Calculated properties

Ir(111) with 8.8 O per nm² on its terrace, etch step *IrO2 + *O → IrO3(g) (the Ir is an adatom, and takes O from the terrace), 1.02 nm² cell by r²SCAN+rVV10 (remark: its electronic state is in doubt) => Ir-O separation at the saddle point (bond formed in the reaction) 2.39 angstrom, length of the shortest of 3 scissile Ir-O bonds in the transition-state geometry 2.04 angstrom, length of the longest of 3 scissile Ir-O bonds in the transition-state geometry 3.76 angstrom, lower-bound estimate of the imaginary harmonic frequency at the transition state 202 cm-1